Computed values

At the a collision-limit estimate on ωB97M-V//PBE0-D3(BJ) level, the gas-phase reaction TeBr2 → TeBr + Br (remark: not checked against measurements; spin-orbit coupling is treated only roughly) shows a log10 of an upper bound on the high-pressure rate constant in s⁻¹ at 200 °C of -5.0, a log10 of an upper bound on the high-pressure rate constant in s⁻¹ at 300 °C of -1.4 and a log10 of an upper bound on the high-pressure rate constant in s⁻¹ at 400 °C of 1.1. According to a collision-limit estimate on r²SCAN-D4//PBE0-D3(BJ), the gas-phase reaction Al(NH2)3 → Al(NH2)2 + NH2 (remark: not checked against measurements; a structure keeps a stray imaginary mode) has a log10 of an upper bound on the high-pressure rate constant in s⁻¹ at 200 °C of -28.1, a log10 of an upper bound on the high-pressure rate constant in s⁻¹ at 300 °C of -20.0 and a log10 of an upper bound on the high-pressure rate constant in s⁻¹ at 400 °C of -14.3. At the a collision-limit estimate on CCSD(T)//PBE0-D3(BJ) level, the gas-phase reaction AlCl2(OEt) → AlCl2 + OEt (remark: not checked against measurements) shows a log10 of an upper bound on the high-pressure rate constant in s⁻¹ at 200 °C of -33.7, a log10 of an upper bound on the high-pressure rate constant in s⁻¹ at 300 °C of -24.5 and a log10 of an upper bound on the high-pressure rate constant in s⁻¹ at 400 °C of -17.9. According to a collision-limit estimate on CCSD(T)//PBE0-D3(BJ), the gas-phase reaction CuCl(NH3) → CuCl + NH3 (remark: not checked against measurements) has a log10 of an upper bound on the high-pressure rate constant in s⁻¹ at 200 °C of -3.6, a log10 of an upper bound on the high-pressure rate constant in s⁻¹ at 300 °C of 0.0 and a log10 of an upper bound on the high-pressure rate constant in s⁻¹ at 400 °C of 2.5.